- α-ThSi2-type LaGe2 [I41/amd], r2SCAN structure: HSE average carrier speed at the Fermi level 8.24 ×10⁵ m/s
- NH3 + I → NH2 + HI reaction with all species adsorbed on Al/Sc-terminated Al3Sc(111): rev-vdW-DF2 (remark: this method missed its lab check) Ea relative to separately adsorbed reactants 1.62 eV
- monoclinic ZrO2 [P21/c], Li on Zr's site, net spin 0 μB at charge -1 and 1 μB at charge -2: r²SCAN (remark: one charge is never the lowest (negative U); from an extrapolated curve; such values missed their lab check) ΔE_rel at q = -1, initial geometry q = -2 2.91 eV, ΔE_rel at q = -2, initial geometry q = -1 3.66 eV
- Ti(N(CH3)2)(NH) adsorbed on N/Ti-terminated TiN(100): rev-vdW-DF2 (remark: this method missed its lab check) formation energy referenced to solid Ti and gas-phase CH4, NH3 and H2 0.39 eV
- pristine Au(111), ordered monolayer of the phosphonic acid C8H19O3P (R-PO(OH)2 → RPO3* + H2, R = octyl): BEEF-vdW on rev-vdW-DF2 geometries (remark: this kind of calculation missed its lab check; without the herringbone reconstruction) coverage Γ of lowest E per molecule (tested at 3.43, 3.92 and 4.58) 3.43 molecules/nm²
- gaseous InH2(NMe2), name: (dimethylamido)dihydridoindium: ωB97X-D3(BJ) ZPE correction 2.565 eV
- a-Si3N4 surface at coverages of 4.3 nm⁻² for NH2 and 4.3 nm⁻² for NH, Cl atom (bonded to Ta; accepting an H bond from N; one of 5 alike) of intact adsorbed TaCl5, areal coverage of 0.86 per square nanometer: r2SCAN on r2SCAN+rVV10 geometries (remark: one small patch, and a learned potential made the glass; the surface is metastable, as it has a lower form; a bond of the surface opens) ground-state partial charge on Cl from Bader analysis -0.64 e, Bader charge of Cl with the core hole (hole charge included) 0.04 e, gain in QTAIM electron population of the adsorbate due to the core hole (exaggerates the charge transfer) 0.16, range of initial-state Cl 2p3/2 core-level shifts among like atoms (max − min) 0.65 eV
- PZT 50/50 [R3m], Si_{Zr}: G₀W₀@r2SCAN + r2SCAN relaxation energies (remark: the host's gap is unsure; the carriers probably lie mostly on the host's atoms; not converged with the cell's size; not checked against measurements) ε(2+/0) − Ev 0.42 eV